Simulation summary

r²SCAN run on FePd (space group P4/mmm, No. 123) finished: shear modulus = 46 GPa, Young's modulus = 126 GPa
r2SCAN+rVV10 run on Na2YBiTe4 (space group P2/m, No. 10) finished: shear modulus = 20 GPa, Young's modulus = 51 GPa
r2SCAN+rVV10 run on C40 NbGe2 finished: shear modulus = 120 GPa, Young's modulus = 288 GPa
r²SCAN run on Cs2Hf4Sb4ON (space group P4/mmm) finished: shear modulus = 30 GPa, Young's modulus = 73 GPa